Computed values

Within r2SCAN meta-GGA, KSbO₂ (C2/c, #15) is found to have a volume of 18.8 Å³ per atom.

ordered Ga₀.₇₅Al₀.₂₅N (Pm, #6) was studied in r2SCAN meta-GGA, where its volume equals 11.1 Å³ per atom.